Calculations on the 2D heterostructure BiBrTe/MgAl2Se4 with HSE06 with a spin-orbit shift yield a theoretical E_g(MgAl2Se4) of 2.101 eV and a theoretical E_g(BiBrTe) of 1.226 eV.
Calculations on PbBi2Te4 on WS2 with HSE06 with a spin-orbit shift yield a theoretical E_g(WS2) of 2.044 eV and a theoretical E_g(PbBi2Te4) of 0.449 eV.
Calculations on the 2D heterostructure Bi2Te2S/Cu2WS4 with HSE06 with a spin-orbit shift yield a theoretical E_g(Cu2WS4) of 2.485 eV and a theoretical E_g(Bi2Te2S) of 0.576 eV.
Calculations on the 2D heterostructure MoTe2/BiTeI with HSE06 with a spin-orbit shift (remark: unreliable, as it has next to no gap) yield a theoretical E_g(BiTeI) of 0.974 eV and a theoretical E_g(MoTe2) of 1.367 eV.
With HSE06 with a spin-orbit shift, we obtain for the 2D heterostructure Bi2Te2S/PtSeS a theoretical E_g(PtSeS) of 2.111 eV and a theoretical E_g(Bi2Te2S) of 0.576 eV.
Calculations on the 2D heterostructure PtTeS/Bi2Te2Se with HSE06 with a spin-orbit shift yield a theoretical E_g(Bi2Te2Se) of 0.506 eV and a theoretical E_g(PtTeS) of 1.230 eV.